1. interstitial H in non-crystalline In-Ga oxide of metal ratio In:Ga = 2:1: DD-PBE0 (remark: a learned potential made the glass; not checked against measurements) between-sample standard deviation of the +1/-1 thermodynamic transition level, with each charge state at its energetically most favorable site and the -1 state restricted to the hydride 0.13 eV
2. interstitial H in non-crystalline In-Zn oxide of metal ratio In:Zn = 1:1: r²SCAN (remark: a learned potential made the glass; not checked against measurements; the RPA puts such levels lower in energy; some of its traps are shallow in r2SCAN, and may ionise in a larger cell) std. dev. over samples of the +1/-1 transition energy level, most stable site for each charge 0.22 eV
3. interstitial H in amorphous In-Ga-Zn oxide (In:Ga:Zn = 1:4:1): HSE06 (relaxed in HSE06) (remark: a learned potential made the glass; not checked against measurements; the RPA puts such levels lower in energy; some of its traps are shallow in r2SCAN, and may ionise in a larger cell) std. dev. over samples of the +1/-1 transition energy level, most stable site for each charge 0.14 eV
4. interstitial H in non-crystalline In-Ga oxide of metal ratio In:Ga = 3:1: DD-PBE0 (remark: a learned potential made the glass; not checked against measurements) between-sample standard deviation of the +1/-1 thermodynamic transition level, with each charge state at its energetically most favorable site and the -1 state restricted to the hydride 0.14 eV